First-principles data

r2SCAN+rVV10 with HSE06 band edges run on I4/mmm Rb2HgO2(001) on Fd-3m Ge(110), fit 4 finished: valence offset (film less substrate) = -0.864 eV, conduction offset (film less substrate) = 1.86 eV
r2SCAN+rVV10 with HSE06 band edges run on P-3m1 Ba5Ta4O15(0001) on Fd-3m MgRh2O4(111) finished: valence offset (film less substrate) = -2.16 eV, conduction offset (film less substrate) = -0.925 eV
r2SCAN+rVV10 with HSE06 band edges run on rhombohedral Y6WO12(11-20) on top of rhombohedral In6WO12(11-20) finished: valence offset (film less substrate) = 0.521 eV, conduction offset (film less substrate) = 1.22 eV
r2SCAN+rVV10 with HSE06 band edges run on F-43m AlSb(110) on C2221 BaNb2O6(010) finished: valence offset (film less substrate) = 3.95 eV, conduction offset (film less substrate) = 1.17 eV